Computed values

Compound; Symmetry; System; Method; Computed VBM–CBM gap [eV]
SSeTe2Zn4; Cm, No. 8; -; hybrid DFT (HSE06); 1.35
AgCu2PS4; Pmn21, No. 31; -1.6% (001) biaxial strain; hybrid DFT (HSE06); 2.43